Calculated properties

1. ErHg (space group Pm$\bar{3}$m, cubic): r²SCAN phonon-limited resistivity at 300 K along the best direction in r2SCAN 29.12 μΩ cm, ratio of the highest to the lowest resistivity by direction in r2SCAN 1.00, phonon-limited resistivity at 77 K by Ziman's formula in r2SCAN 6.65 μΩ cm, rise of the phonon-limited resistivity with temperature at 300 K in r2SCAN 0.339 % per K, Drude lifetime of the electrons at 300 K 6.5 fs, plasma energy in r2SCAN 5.10 eV
2. Lu$_{2}$MgTiO$_{6}$ (space group P2$_{1}$/c, monoclinic): MPB, on r²SCAN with the gap of HSE06 shortest wavelength at which a waveguide's dispersion is anomalous 589 nm